Computed values

Calculations on the Mo₂V₅(100) surface (C2/m) (13.4 Å slab) with GGA-PBEsol yield a work function of 3.9 eV.
With r2SCAN meta-GGA, we obtain for the Sc₃CAs(100) surface (Cmcm) (5.3 Å slab) a work function of 3.1 eV.
Calculations on a (112̄0) thin film of PtGdP (thickness of about 10 Å, with substitution of the outermost Gd by La) with HSE06 hybrid DFT (remark: doubtful) yield a work function of 3.5 eV.
Calculations on the (100) surface of Co2WSi2 (I4/mmm) (7.0 Å film) with DFT-LDA yield a work function of 5.2 eV.
With GGA-PBEsol, we obtain for the InMnTi₂(110) surface (P4/mmm) (8.5 Å slab) a work function of 4.5 eV.
Calculations on the Pd₂PtCo₃(100) surface (C2/m) (21.9 Å slab) with r2SCAN meta-GGA yield a work function of 4.6 eV.
With GGA-PBEsol, we obtain for a (110) thin film of Ga₂ZnY₃ (thickness of about 10 Å, with substitution of the outermost Ga by Al) a work function of 3.6 eV.
Calculations on the PtY₂(001) surface (Pnma) (13.1 Å slab) with GGA-PBEsol yield a work function of 2.9 eV.
Calculations on the Mo₃RbSe₃(101̄0) surface (P6₃/m) (8.0 Å slab) with MGGAC yield a work function of 3.2 eV.
Calculations on the (101) surface of TaSn2 (I4/mcm) (8.6 Å film) with HSE06 hybrid DFT yield a work function of 4.3 eV.
With r2SCAN meta-GGA, we obtain for the InSrBa(110) surface (F4̄3m) (14.4 Å slab) a work function of 2.7 eV.
Calculations on the SnMnSb₂O₈(010) surface (Cmmm) (6.8 Å slab) with DFT-LDA (remark: not the ground state; doubtful) yield a work function of 6.2 eV.
With r2SCAN meta-GGA, we obtain for the Hf₄S(001) surface (P2/c) (11.4 Å slab) a work function of 3.2 eV.
With r2SCAN meta-GGA, we obtain for a (11-20) film of TiAuAl (about 11 Å thick, with Ga for the outermost Al) (remark: doubtful) a work function of 4.6 eV.
Calculations on the Sn₃Ni₂(0001) surface (P6₃/mmc) (6.2 Å slab) with HSE06 hybrid DFT (remark: doubtful) yield a work function of 3.7 eV.
With DFT-LDA, we obtain for the CoScBN(100) surface (P4/nmm) (4.9 Å slab) a work function of 4.3 eV.